Simulation summary

Q: What does HSE give for Ru2CoPt4Ti (P4/mmm) (remark: not the ground state; doubtful)?
A: The formation energy is -0.5 eV/atom.

Task: estimate the BEEF-vdW result for SrBi3Fe3TiO12 (R3) (remark: doubtful: it includes the strain energy of another functional's geometry).
Answer: formation energy -1.7 eV/atom